GGA-PBE predicts that the ordered Zr$_{0.5}$Ti$_{0.5}$O$_2$(100) surface (I$\bar{4}$m2, #119) (film thickness 3.9 Å) (remark: doubtful: it includes the strain energy of another functional's geometry) has a surface energy of 0.6 J m-2. PET-OMAD-S (machine-learned potential) gives the (11-20) surface of CuZnSe2 (R3m) (5.8 Å film) a surface energy of 0.5 J m-2. PW91 gives the Ge$_2$Sb$_2$Te$_5$(010) surface (Cm, #8) (film thickness 12.0 Å) (remark: doubtful: it includes the strain energy of another functional's geometry) a surface energy of 0.1 J m-2. GGA-PBE predicts that the (11$\bar{2}$0) surface plane of scandium mercury gallium oxide (ScHgGaO$_4$) (R3m, #160) (film thickness 8.3 Å) (remark: doubtful: it includes the strain energy of another functional's geometry) has a surface energy of 0.8 J m-2. r2SCAN+D3(BJ)-ATM predicts that the pyrite IrO$_2$(110) surface (film thickness 3.4 Å) has a surface energy of 2.2 J m-2. r2SCAN+rVV10 gives the In$_2$AlSb$_2$As(11$\bar{2}$0) surface (P3m1, #156) (film thickness 11.1 Å) (remark: doubtful: it includes the strain energy of another functional's geometry) a surface energy of 0.6 J m-2. r²SCAN gives the bcc Fe(001) surface (Im$\bar{3}$m, #229) (film thickness 8.5 Å) (remark: doubtful: it includes the strain energy of another functional's geometry) a surface energy of 2.3 J m-2. As measured, Fe (Im-3m) has a mean surface energy of 2.1 J/m² (generally measured just below the melting point). EAM (force field) predicts that the (11$\bar{2}$0) surface plane of PdAu intermetallic (R$\bar{3}$m, #166) (film thickness 9.8 Å) has a surface energy of 1.4 J m-2. SevenNet-0 (machine-learned potential) predicts that the 2H-GaAs(10$\bar{1}$0) surface (film thickness 7.0 Å) has a surface energy of 0.5 J m-2. As measured, GaAs (zinc-blende, F-43m) has a surface energy of 0.86 J/m² ((110) face). LDA predicts that the (100) surface of HInO2 (Pmn21) (9.8 Å film) has a surface energy of 1.4 J m-2. MACE-MPA-0 (machine-learned potential) gives the Be$_3$CdS$_2$Te$_2$(11$\bar{2}$0) surface (R3m, #160) (film thickness 7.8 Å) a surface energy of 0.2 J m-2. GGA-PBEsol gives the (11-20) surface of MoRu (P-6m2) (9.6 Å film) a surface energy of 3.0 J m-2. AM05 predicts that the (100) surface of NaAlSi (P4/nmm) (10.2 Å film) (remark: doubtful: it includes the strain energy of another functional's geometry) has a surface energy of 0.7 J m-2. PET-OMAD-S (machine-learned potential) predicts that the (110) surface of GeSe2 (I-42d) (15.0 Å film) has a surface energy of 0.5 J m-2. GGA-PBEsol gives the (100) surface of BaCdPF (P4/nmm) (8.6 Å film) a surface energy of 0.7 J m-2. LDA predicts that the Pt2Mo-type VNi$_2$(010) surface (film thickness 7.0 Å) has a surface energy of 3.7 J m-2. PET-MAD-S 1.6 (machine-learned potential) gives the (100) surface of GeSiO4 (P21) (8.8 Å film) a surface energy of 1.4 J m-2. GGA-PBE gives the (110) surface plane of MnCuInAl intermetallic (P4mm, #99) (film thickness 6.3 Å) a surface energy of 1.0 J m-2. LDA gives the (0001) surface plane of platinum silicide (Pt$_2$Si$_3$) (P6$_3$/mmc, #194) (film thickness 12.1 Å) (remark: doubtful: it includes the strain energy of another functional's geometry) a surface energy of 1.4 J m-2. GGA-PBE gives the (11$\bar{2}$0) surface plane of cadmium hafnium oxide (CdHfO$_3$) (R3c, #161) (film thickness 5.5 Å) (remark: doubtful: it includes the strain energy of another functional's geometry) a surface energy of 1.0 J m-2. vdW-DF gives the (100) surface plane of titanium palladium silicide (TiPdSi$_2$) (Pmn2$_1$, #31) (film thickness 3.9 Å) (remark: doubtful: it includes the strain energy of another functional's geometry) a surface energy of 1.1 J m-2. MACE-MPA-0 (machine-learned potential) gives the (100) surface of CoPtGe2 (Pmn21) (5.4 Å film) a surface energy of 1.4 J m-2. r²SCAN predicts that the (10-10) surface of ReFe3 (P63/mmc) (8.7 Å film) (remark: doubtful) has a surface energy of 3.7 J m-2. r2SCAN+D3(BJ)-ATM predicts that the Ga$_2$AlP$_2$As(11$\bar{2}$0) surface (P3m1, #156) (film thickness 7.9 Å) (remark: doubtful: it includes the strain energy of another functional's geometry) has a surface energy of 1.0 J m-2.